Simulation summary

Calculations on elpasolite Cs2LiUCl6 with r2SCAN+U yield a volume of 31 Å³ per atom.

Calculations on Cs2AcScTe4 [P2/m] with r2SCAN+rVV10 yield a volume of 41 Å³ per atom.